Simulation summary

[VASP (PBEsol, Makov-Payne)] threefold-coordinated oxygen vacancy adjacent to Ti and Mg in HfO2 at Δμ(O) = −4 eV: energy depth of the first captured electron = 0.922 eV, relaxation energy of the first added electron = 0.872 eV, optical depth of the first trapped electron = 1.79 eV, effective Hubbard U of the defect = 0.538 eV, Eb = 2.29 eV